Computed values

compound  space group  method  enthalpy of formation [eV per atom]  lab value
CuSnP2  I-42d  r2SCAN meta-GGA  -0.1  -
HfZr4O  C2/c  r2SCAN meta-GGA  -1.0  -
tetragonal ScMn2Al4  I4/mmm, no. 139  r2SCAN meta-GGA  -0.4  -
tetragonal BaCrRuP2  I-4m2, no. 119  r2SCAN meta-GGA  -0.9  -
AuRuF6  C2/m  r2SCAN+rVV10  -1.6  -
tetragonal Mn2Pt9As  P4/mmm, no. 123  r2SCAN meta-GGA  -0.3  -
monoclinic Sc6CS5  C2/m, no. 12  r2SCAN meta-GGA  -2.0  -
orthorhombic Y3Ir2Ga7  Cmmm, no. 65  r2SCAN meta-GGA  -0.8  -
monoclinic Y6As3TeSe2  C2/m, no. 12  r2SCAN+rVV10  -1.9  -
γ′-NbCo3  -  r2SCAN meta-GGA  0.0  NbCo3 (phase not stated): formation enthalpy = -14.1 kcal/mol, or -0.153 eV/atom (298 K)
PbHg2F8  I-42m  r2SCAN meta-GGA  -1.8  -
MnScZr2S6  R3  r2SCAN meta-GGA  -1.7  -